{"formula": "β-Si3N4", "case": "Re_Si, net spin 0 μB at charge -3 and 1 μB at charge -4", "xc": "HISS", "remark": "one charge is never the lowest (negative U); an unsure charge correction; such values missed their lab check", "relaxation energy (charge -3, from the geometry of charge -4) [eV]": 1.49, "Huang Rhys factor (charge -3, from the geometry of charge -4)": 30, "effective phonon energy (charge -3, along the -3/-4 configuration coordinate) [meV]": 45, "relaxation energy (charge -4, from the geometry of charge -3) [eV]": 1.15, "Huang Rhys factor (charge -4, from the geometry of charge -3)": 31, "effective phonon energy (charge -4, along the -3/-4 configuration coordinate) [meV]": 32}
{"formula": "amorphous SiO2 with 4.1 OH/nm²", "case": "inhibitor layer of trimethoxy(phenyl)silane (bound by SiPh(OMe)3 + H* → SiC8H11O2* + CH4O), 1.45 nm² cell", "xc": "r2SCAN+rVV10", "remark": "this method missed its lab check on layers' densities and losses; one patch of a glass that a learned potential made; the slab has a lower form; this layer may not form", "reaction energy per added molecule (from 0 to 0.7 per nm²) [eV]": -0.96, "reaction energy per added molecule (from 0.7 to 1.4 per nm²) [eV]": -0.66, "reaction energy per added molecule (from 1.4 to 2.1 per nm²) [eV]": -0.70, "reaction energy per added molecule (from 2.1 to 2.8 per nm²) [eV]": -0.17}
{"formula": "S substituting for Si at the (011) twin boundary in C54 TiSi2", "case": "0.88 solute atoms per nm², with a the shortest axis and c the longest", "xc": "PBEsol + Landauer transport", "remark": "the same calculation in r2SCAN missed its lab check on pure metals' clean boundaries; the solute hardly binds there; the solute's site lies off the boundary plane; may not be converged", "specific resistance added to the clean boundary's [fΩ m²]": 0.081, "specific resistance [fΩ m²]": 0.865, "mean electron reflection probability [%]": 34.6, "Landauer conductance per area [×10¹⁵ S/m²]": 0.4000}
{"formula": "the gas-phase dissociative electron attachment e⁻ + TaH5 → TaH4 + H⁻", "xc": "PBE0-D3(BJ)//ωB97X-D3(BJ)", "remark": "not checked against measurements", "thermochemical threshold energy at 0 K [eV]": 2.01}
{"formula": "amorphous In-Ga-Zn-O (In:Ga:Zn = 1:1:2)", "case": "Zn atom (bonded to 4 O at 1.92 to 2.05 Å), defect-free, quenched sample 1", "xc": "HSE06 on r2SCAN geometries", "remark": "such values missed their lab check; a learned potential made the glass", "quadrupole coupling C_Q of ⁶⁷Zn [MHz]": 31.7}
{"formula": "Sc-doped wurtzite AlN with Sc on 8.33% of cation sites", "case": "(0001) film at -2% biaxial strain, one quasi-random Al44Sc4N48 cell, single domain", "xc": "r2SCAN+rVV10", "remark": "not checked against measurements", "piezoelectric constant e33 [C/m²]": 1.31, "piezoelectric constant e31 [C/m²]": -0.74, "piezoelectric constant e15 [C/m²]": -0.45, "piezoelectric constant e31,f of a clamped film [C/m²]": -1.15}
{"formula": "monoclinic ZrO2", "case": "Os_Zr, net spin 2 μB at charge +2 and 3 μB at charge +1", "xc": "HSE06", "remark": "a lower electronic state was found; such energies were too low in their lab check", "vertical emission energy if radiative (electron capture at charge +2) [eV]": 2.13, "vertical photoionization energy (electron release from charge +1) [eV]": 5.10}
{"formula": "perovskite-structured SrSnO3", "case": "(110) film at 0% biaxial strain, space group P-1, pseudocubic axes a ≤ b", "xc": "LDA", "remark": "the same calculation in PBEsol on the r2SCAN+rVV10 structure missed its lab check; functionals give different space groups", "optical permittivity along a": 4.35, "optical permittivity along b": 4.37, "optical permittivity along c": 4.37}